{"compound": "bare α-quartz SiO2(0001), closed by siloxane bridges", "system": "etch step (*O)SiF3 + HF(g) → *OH + SiF4(g) (HF breaking the last Si-O back bond; once the site has reacted with 3 HF), 1.44 nm² cell", "method": "r²SCAN+rVV10", "remark": "not checked against measurements", "ΔE_ads prior to reaction (< 0 when bound) [eV]": -0.31, "reaction energy from separated reactants to separated products [eV]": -0.21, "ΔE_rxn (separated reactants → separated products, best site found) [eV]": -0.28, "reaction energy from separated reactants to adsorbed products [eV]": -0.53, "desorption energy of the gas-phase product [eV]": 0.32}
{"compound": "(0001) surface of β-Si₃N₄ covered by 6.0 NH₂ and 6.0 NH per nm²", "system": "reaction N-Zr(NEtMe)3* + NH3 → N-Zr(NH2)(NEtMe)2* + HNEtMe (co-reactant's ligand exchange; following N-H* + Zr(NEtMe)4 → N-Zr(NEtMe)3* + HNEtMe; the grafted Zr is bonded to one NH and one NH2 of the surface), 1.50 nm² simulation cell", "method": "ωB97M-V//r²SCAN+rVV10 with a CCSD(T) cluster correction", "remark": "not checked against measurements", "adsorption energy of the reactant before it reacts (negative values mean binding) [eV]": -0.61, "reaction energy from separated reactants to separated products [eV]": 0.36, "reaction energy from separated reactants to adsorbed products, before desorption [eV]": 0.06, "product desorption energy [eV]": 0.30}
{"compound": "dimer-reconstructed Si(100)-(2×1) surface with each dimer atom capped by one Cl", "system": "etch step (*Ge)(*Si)(*SiCl)SiCl + Cl(g) → (*Ge)(*SiCl)SiCl2 + *Si• (Cl• breaking the Si-Si back bond; Ge in place of one of the site's Si neighbours), in-plane supercell area: 1.18 nm2", "method": "rev-vdW-DF2//r²SCAN+rVV10", "remark": "not checked against measurements; without the halogen atom's spin-orbit coupling", "ΔE_ads before reaction (negative if bound) [eV]": -0.41, "product energy with respect to the separated reactants [eV]": -1.47}